1. LiNbO3-type ZnSnO<sub>3</sub> in R3c, conduction electrons: HSE06 + SOC thermopower at 900 K for a doping level of 1e+18 cm⁻³ -454 μV K⁻¹, thermopower at 900 K for a doping level of 1e+19 cm⁻³ -260 μV K⁻¹, thermopower at 900 K for a doping level of 1e+20 cm⁻³ -99 μV K⁻¹
2. MgTa<sub>2</sub>N<sub>4</sub> in Cmcm, conduction electrons: HSE06 + SOC thermopower at 900 K for a doping level of 1e+18 cm⁻³ -618 μV K⁻¹, thermopower at 900 K for a doping level of 1e+19 cm⁻³ -421 μV K⁻¹, thermopower at 900 K for a doping level of 1e+20 cm⁻³ -230 μV K⁻¹, thermopower at 900 K for a doping level of 1e+21 cm⁻³ -82 μV K⁻¹
3. LiSi in I4<sub>1</sub>/a, conduction electrons: HSE06 + SOC thermopower at 900 K for a doping level of 1e+18 cm⁻³ -45 μV K⁻¹, thermopower at 900 K for a doping level of 1e+19 cm⁻³ -109 μV K⁻¹, thermopower at 900 K for a doping level of 1e+20 cm⁻³ -245 μV K⁻¹, thermopower at 900 K for a doping level of 1e+21 cm⁻³ -113 μV K⁻¹
4. Cu<sub>2</sub>O<sub>3</sub> in Fdd2, conduction electrons: HSE06 + SOC thermopower at 900 K for a doping level of 1e+18 cm⁻³ -733 μV K⁻¹, thermopower at 900 K for a doping level of 1e+19 cm⁻³ -537 μV K⁻¹, thermopower at 900 K for a doping level of 1e+20 cm⁻³ -340 μV K⁻¹, thermopower at 900 K for a doping level of 1e+21 cm⁻³ -154 μV K⁻¹
5. LuB<sub>2</sub>C<sub>2</sub> in P4/mbm, conduction electrons: HSE06 + SOC thermopower at 900 K for a doping level of 1e+18 cm⁻³ -10 μV K⁻¹, thermopower at 900 K for a doping level of 1e+19 cm⁻³ -10 μV K⁻¹, thermopower at 900 K for a doping level of 1e+20 cm⁻³ -10 μV K⁻¹, thermopower at 900 K for a doping level of 1e+21 cm⁻³ -10 μV K⁻¹
6. Mg3HgS4 in P-43m, holes: r²SCAN + SOC thermopower at 900 K for a doping level of 1e+18 cm⁻³ 831 μV K⁻¹, thermopower at 900 K for a doping level of 1e+19 cm⁻³ 632 μV K⁻¹, thermopower at 900 K for a doping level of 1e+20 cm⁻³ 434 μV K⁻¹, thermopower at 900 K for a doping level of 1e+21 cm⁻³ 239 μV K⁻¹
7. Sr3CaO4 in Cmmm, electrons: r²SCAN + SOC thermopower at 900 K for a doping level of 1e+18 cm⁻³ -663 μV K⁻¹, thermopower at 900 K for a doping level of 1e+19 cm⁻³ -465 μV K⁻¹, thermopower at 900 K for a doping level of 1e+20 cm⁻³ -271 μV K⁻¹, thermopower at 900 K for a doping level of 1e+21 cm⁻³ -105 μV K⁻¹
8. Ca<sub>3</sub>AsN in Pm-3m, hole-type charge carriers: HSE06 + SOC thermopower at 900 K for a doping level of 1e+18 cm⁻³ 581 μV K⁻¹, thermopower at 900 K for a doping level of 1e+19 cm⁻³ 385 μV K⁻¹, thermopower at 900 K for a doping level of 1e+20 cm⁻³ 206 μV K⁻¹, thermopower at 900 K for a doping level of 1e+21 cm⁻³ 83 μV K⁻¹
9. SnI<sub>2</sub> in C2/m, conduction electrons: r²SCAN + SOC thermopower at 900 K for a doping level of 1e+18 cm⁻³ -631 μV K⁻¹, thermopower at 900 K for a doping level of 1e+19 cm⁻³ -434 μV K⁻¹, thermopower at 900 K for a doping level of 1e+20 cm⁻³ -249 μV K⁻¹, thermopower at 900 K for a doping level of 1e+21 cm⁻³ -88 μV K⁻¹
10. CdC2O4 in P21/c, holes: r²SCAN + SOC thermopower at 900 K for a doping level of 1e+18 cm⁻³ 826 μV K⁻¹, thermopower at 900 K for a doping level of 1e+19 cm⁻³ 627 μV K⁻¹, thermopower at 900 K for a doping level of 1e+20 cm⁻³ 429 μV K⁻¹, thermopower at 900 K for a doping level of 1e+21 cm⁻³ 231 μV K⁻¹
11. ZnSn2F6 in P21/c, holes: r²SCAN + SOC thermopower at 900 K for a doping level of 1e+18 cm⁻³ 802 μV K⁻¹, thermopower at 900 K for a doping level of 1e+19 cm⁻³ 604 μV K⁻¹, thermopower at 900 K for a doping level of 1e+20 cm⁻³ 406 μV K⁻¹, thermopower at 900 K for a doping level of 1e+21 cm⁻³ 206 μV K⁻¹
12. TlLuS2 in R-3m, electrons: r²SCAN + SOC thermopower at 900 K for a doping level of 1e+18 cm⁻³ -708 μV K⁻¹, thermopower at 900 K for a doping level of 1e+19 cm⁻³ -514 μV K⁻¹, thermopower at 900 K for a doping level of 1e+20 cm⁻³ -317 μV K⁻¹, thermopower at 900 K for a doping level of 1e+21 cm⁻³ -136 μV K⁻¹